{"formula": "ordered In₀.₃₇₅Ga₀.₆₂₅Sb", "sg": "P3m1, no. 156", "xc": "RPBE", "remark": "doubtful: it includes the strain energy of another functional's geometry", "ΔH_f [eV/atom]": -0.15}
{"formula": "ordered Ti₀.₅Zr₀.₅Se₂", "sg": "P6̄m2, no. 187", "xc": "PET-OMat-S (machine-learned potential)", "remark": "doubtful: it includes the strain energy of another functional's geometry", "ΔH_f [eV/atom]": -1.07}
{"formula": "Mn₂LiO₃", "sg": "C2/c, no. 15", "xc": "DFT-PBEsol", "remark": "not the ground state", "ΔH_f [eV/atom]": -1.64}
{"formula": "ordered Hf₀.₂₅Zr₀.₂₅Ti₀.₅S₂", "sg": "C222, no. 21", "xc": "RPBE", "remark": "doubtful: it includes the strain energy of another functional's geometry", "ΔH_f [eV/atom]": -1.21}
{"formula": "InCuNi", "sg": "P3m1, no. 156", "xc": "DFT-PBEsol", "ΔH_f [eV/atom]": 0.19}
{"formula": "ordered In₀.₇₅Ga₀.₂₅P", "sg": "P4̄3m, no. 215", "xc": "r2SCAN+rVV10", "remark": "doubtful: it includes the strain energy of another functional's geometry", "ΔH_f [eV/atom]": -0.36}
{"formula": "ordered Mg₀.₈Zn₀.₂O", "sg": "I4/m, no. 87", "xc": "DFT-r2SCAN", "ΔH_f [eV/atom]": -2.69}
{"formula": "WSnS3Se", "sg": "Pm", "xc": "PBE+D3(BJ)", "ΔH_f [eV/atom]": -0.36}